DFT results

low-density a-InGaZnO4 model with ρ = 5.24 g·cm⁻³, interstitial H (charge 0; as H on metal; nearest metals Zn at 1.7 Å, Zn at 2.3 Å, Zn at 2.9 Å, Ga at 3.1 Å and In at 3.4 Å) by hybrid DFT (HSE06) (remark: not checked against measurements; a learned potential made the glass) -> energy relative to the mean of the two neighbouring charge states (positive if this form is never stable, counting only the hydride at -1) 1.91 eV
amorphous Ga-Zn oxide (Ga:Zn = 5:1), O vacancy holding two H (charge +1; as two H on metals; the missing O was bonded to 2 Ga and 1 Zn; nearest metals Ga at 1.8 Å, Ga at 2.2 Å, Zn at 2.3 Å, Ga at 2.9 Å and Ga at 3.2 Å) by hybrid DFT (HSE06) (remark: not checked against measurements; a learned potential made the glass; the structure isn't a minimum in HSE06) -> energy relative to the mean of the two neighbouring charge states (positive if this form is never stable) 2.10 eV
amorphous In-Ga-Zn oxide (In:Ga:Zn = 1:1:2), O vacancy (charge +1; the missing O was bonded to 2 In and 2 Zn; nearest metals Zn at 1.9 Å, In at 2.0 Å, In at 2.5 Å, Zn at 3.0 Å and Ga at 3.4 Å) by hybrid DFT (HSE06) (remark: not checked against measurements; a learned potential made the glass) -> energy relative to the mean of the two neighbouring charge states (positive if this form is never stable) 0.64 eV
amorphous Ga-Zn mixed oxide with a molar Ga-to-Zn ratio of 1:1, interstitial H (charge 0; as H on metal; nearest metals Zn at 1.8 Å, Ga at 2.6 Å, Ga at 2.7 Å, Ga at 2.8 Å and Ga at 2.9 Å) by hybrid DFT (HSE06) (remark: not checked against measurements; a learned potential made the glass) -> energy relative to the mean of the two neighbouring charge states (positive if this form is never stable, counting only the hydride at -1) 1.90 eV
amorphous Ga-Zn mixed oxide with a molar Ga-to-Zn ratio of 2:1, O vacancy holding one H (charge 0; as H on metal; the missing O was bonded to 2 Ga and 1 Zn; nearest metals Ga at 1.8 Å, Zn at 2.0 Å, Ga at 2.4 Å, Ga at 2.6 Å and Zn at 3.2 Å) by hybrid DFT (HSE06) (remark: not checked against measurements; a learned potential made the glass; it may ionize in a larger cell) -> energy relative to the mean of the two neighbouring charge states (positive if this form is never stable) 0.38 eV
non-crystalline In–Ga–Zn oxide with [In]:[Ga]:[Zn] = 3:1:2, O vacancy with one H 2.7 Å away (charge 0; as H on metal; the missing O was bonded to 1 In, 1 Ga and 2 Zn; the metals nearest to the vacant site are Ga at 1.7 Å, In at 2.0 Å, Zn at 2.8 Å, Zn at 3.0 Å and Zn at 3.0 Å) by hybrid DFT (HSE06) (remark: not checked against measurements; a learned potential made the glass; it may ionize in a larger cell) -> energy relative to the mean of the two neighbouring charge states (positive if this form is never stable) 1.05 eV